Computed values

AlTi2N in No. 194, V_{N}[0] defect, 32-atom simulation cell, with respect to the elemental phases
functional: DFT-PBE
formation energy: 4.52 eV

WSSe in Pm, sheet, 1 layer
functional: MACE-MPA-0 (machine-learned potential)
remark: doubtful: it includes the strain energy of another functional's geometry
formation energy: -0.69 eV/atom

SnO2 in No. 152, (0001) surface, 6.3 Å slab
functional: DFT-PBE
surface energy: 0.97 J/m2

NiRuSi4 in No. 123, Pd_{Ru} defect, 1 out of 4
functional: vdW-DF-cx
remark: doubtful: it includes the strain energy of another functional's geometry
substitution energy: 0.02 eV